Calculated properties

r²SCAN run on diopside (CaMgSi2O6) [C2/c, No. 15], +2% biaxial strain in the (001) plane finished: calculated band gap = 5.92 eV
r²SCAN run on rock-salt TiN [Fm-3m], -0.75% uniaxial strain along [110] finished: calculated band gap = 0.00 eV; vs experimental value: unstrained TiN (rock-salt (B1), Fm-3m): band gap = 0 eV (a metal, no gap)